## tetragonal In(001) on tetragonal Mn2Au(001)
r²SCAN+rVV10 results
work of separation: 2.36 J/m²
shortest distance across: 2.93 Å
contact potential: -0.655 eV

## cubic Au(100) on rhombohedral NaTlO2(10-14)
r²SCAN+rVV10 results
remark: this method failed a lab check: work of separation
work of separation: 0.956 J/m²

## tetragonal AgAlS2(101) on cubic Si(110)
r²SCAN+rVV10 results
work of separation: 1.59 J/m²
shortest distance across: 2.21 Å
interface dipole: -0.178 eV

## Pm-3m BaMoO3(100) on Pm-3m BaNbO3(100)
r²SCAN+rVV10 results
work of separation: 3.32 J/m²
shortest distance across: 2.06 Å
contact potential: 0.831 eV